r2SCAN+rVV10 gives Sn(100) bonded to HfN(110) (rock salt type) a work of separation of 2.23 J m⁻², an interfacial work of adhesion (bounded above by 2γ of the metal) of 1.19 J m⁻², a contact angle θ of 0 deg and an interface distance d_int of 2.45 Å.

r2SCAN+rVV10 with HSE06 band edges gives Co(0001) bonded to Pb-terminated PbTiO3(100) (tetragonal perovskite type) a Schottky barrier Φn of 1.02 eV.

r2SCAN+rVV10 predicts that Pm-3m Mg3NF3(100) on P-42m AgIn5Se8(001) has a work of separation of 0.498 J m⁻², a smallest cross-interface atomic separation of 2.25 Å and an interface dipole (ID) of -0.421 eV.

r2SCAN+rVV10 predicts that NbN(100) (Fm-3m) deposited on Rb2P3(011) (Fmmm) (remark: this method failed a lab check: work of separation) has a work of separation of 0.755 J m⁻².

r2SCAN+rVV10 with HSE06 band edges gives Im-3m Nb(111) on R3m KNO3(11-20) (remark: this method failed a lab check: a barrier's change between two metals on one substrate) a Schottky barrier Φn of 1.29 eV and a Schottky barrier Φp of 3.76 eV.

r2SCAN+rVV10 with HSE06 band edges gives 1L-InSe/1L-MoO3 (remark: unreliable, as it has next to no gap; this method failed a lab check: barrier for holes) a valence band lineup (MoO3 measured from InSe) of -2.33 eV.

r2SCAN+rVV10 with HSE06 band edges predicts that 1L-YOBr/1L-SbI3 (remark: this method failed a lab check: barrier for holes) has a valence band lineup (SbI3 measured from YOBr) of 1.59 eV.

r2SCAN+rVV10 with HSE06 band edges predicts that a Ti5Si4(100) (P41212) contact on InSe(0001) (R3m) (remark: this method failed a lab check: a barrier's change between two metals on one substrate) has a Schottky barrier Φn of 0.638 eV and a Schottky barrier Φp of 0.486 eV.

r2SCAN+rVV10 gives Fm-3m RbH(100) on F-43m InP(100) a smallest cross-interface atomic separation of 1.43 Å and an interface dipole (ID) of -4.26 eV.

r2SCAN+rVV10 with HSE06 band edges predicts that a Sr3SiO5(100) (P4/ncc)/BaMg2P2(10-11) (P-3m1) junction has a valence band lineup (Sr3SiO5 measured from BaMg2P2) of -2.64 eV and a conduction band lineup (Sr3SiO5 measured from BaMg2P2) of 1.21 eV.

r2SCAN+rVV10 with HSE06 band edges predicts that a K3Bi(0001) (P63/mmc)/InP(110) (F-43m) junction has a valence band lineup (K3Bi measured from InP) of 1.43 eV and a conduction band lineup (K3Bi measured from InP) of 0.220 eV.

r2SCAN+rVV10 predicts that P21/m Ta2Se3(10-1) on Pmc21 AlInN2(010) [wurtzite (10-10)] (remark: this method failed a lab check: work of separation) has a work of separation of 0.887 J m⁻².